Calculated properties

| formula | case | theory | remark | result |
|---|---|---|---|---|
| a-InGaZnO₄ obtained at a quenching rate of 270 K ps⁻¹ | O atom (bonded to 2 Ga and 2 Zn at 1.84 to 2.11 Å), pristine, quenched model 2 | LAK on r²SCAN geometries | such values missed their lab check; a learned potential made the glass; the sign means little, as η is near 1 | ¹⁷O quadrupole coupling C_Q (eQV_zz/h) -2.38 MHz |
| amorphous mixed oxide of indium, gallium and zinc in the atomic proportions 3:1:1 | O atom (bonded to 3 In and 1 Ga; 3.41 Å from the defect) at an O vacancy holding two H (charge +2; as one H on metal and a hydroxyl; the missing O was bonded to 2 In and 2 Zn; nearest metals In at 2.0 Å, Zn at 2.2 Å, In at 2.4 Å, Zn at 2.7 Å and Zn at 3.1 Å) | LAK on r²SCAN geometries | such values missed their lab check; a learned potential made the glass | ¹⁷O quadrupole coupling C_Q (eQV_zz/h) -1.57 MHz |
| amorphous In-Ga-Zn oxide (In:Ga:Zn = 1:4:1) | O atom (bonded to 2 In and 2 Ga; 3.13 Å from the defect) at interstitial H (charge -1; as a hydroxyl; nearest metals Ga at 2.4 Å, Ga at 2.5 Å, Ga at 2.9 Å, In at 3.1 Å and Ga at 3.3 Å) | r²SCAN | such values missed their lab check; a learned potential made the glass; metals trap two of the electrons, and in HSE06 such forms are almost never as stable as charge +1 | ¹⁷O quadrupole coupling C_Q (eQV_zz/h) 2.66 MHz; η (EFG) 0.81 |
| amorphous mixed oxide of indium, gallium and zinc in the atomic proportions 4:1:1 | O atom (bonded to 3 In; 3.55 Å from the defect) at an O vacancy (charge 0; the missing O was bonded to 3 In; nearest metals In at 1.5 Å, In at 1.9 Å, In at 2.9 Å, In at 3.5 Å and In at 3.7 Å) | r²SCAN | such values missed their lab check; a learned potential made the glass; the structure isn't a minimum in HSE06 | ¹⁷O quadrupole coupling C_Q (eQV_zz/h) 4.44 MHz; η (EFG) 0.37 |
| amorphous In-Ga-Zn oxide (In:Ga:Zn = 1:2:1) | O atom (bonded to 1 In, 1 Ga and 2 Zn; 3.87 Å from the defect) at an O vacancy (charge 0; the missing O was bonded to 1 In, 1 Ga and 1 Zn; nearest metals Ga at 1.6 Å, Zn at 1.8 Å, In at 2.0 Å, Zn at 3.4 Å and Ga at 3.5 Å) | LAK on r²SCAN geometries | such values missed their lab check; a learned potential made the glass; the sign means little, as η is near 1 | ¹⁷O quadrupole coupling C_Q (eQV_zz/h) -1.40 MHz |
| amorphous In-Ga-Zn oxide (In:Ga:Zn = 3:1:2) | O atom (bonded to 2 In, 1 Ga and 1 Zn; 3.68 Å from the defect) at interstitial H (charge +1; as a hydroxyl; nearest metals In at 2.6 Å, In at 2.6 Å, In at 2.7 Å, Ga at 2.8 Å and Ga at 2.9 Å) | r²SCAN | such values missed their lab check; a learned potential made the glass | ¹⁷O quadrupole coupling C_Q (eQV_zz/h) 2.63 MHz; η (EFG) 0.30 |